## P-3m1 CaMg2N2 (0001) deposited on P-3m1 MgAl2C2 (0001)
r²SCAN+rVV10 results
work of separation per unit area: 2.13 J/m²
minimum interfacial distance: 2.28 Å
interfacial dipole: -1.99 eV

## P-3m1 ZrS2 (0001) deposited on Fm-3m BaF2 (111)
r²SCAN+rVV10 results
work of separation per unit area: 0.232 J/m²
minimum interfacial distance: 2.98 Å
interfacial dipole: 0.173 eV

## P-6m2 GaSe (0001) deposited on P63/mmc WSe2 (0001)
r²SCAN+rVV10 results
work of separation per unit area: 0.256 J/m²
minimum interfacial distance: 3.65 Å
interfacial dipole: -0.00576 eV

## Pm-3m Ca3PN (100) deposited on I4/mmm Sr4P2O (001)
r²SCAN+rVV10 results
work of separation per unit area: 1.03 J/m²
minimum interfacial distance: 2.33 Å
interfacial dipole: 0.721 eV